{"compound": "Al8CO4N4", "space_group": "P3", "method": "r2SCAN meta-GGA", "ΔE_f [eV/atom]": -2.11}
{"compound": "cubic BaSi2", "method": "r2SCAN meta-GGA", "ΔE_f [eV/atom]": -0.43, "measured": "BaSi2 (Pnma): formation enthalpy = -0.529 eV/atom (298 K)"}
{"compound": "ZnBeS2", "space_group": "F-43m", "method": "r2SCAN meta-GGA", "ΔE_f [eV/atom]": -1.05}
{"compound": "Ca3Al2Si3O12", "space_group": "Ia-3d", "method": "r2SCAN meta-GGA", "ΔE_f [eV/atom]": -3.31, "measured": "formation enthalpy = -6640 kJ/mol (grossular, 298 K)"}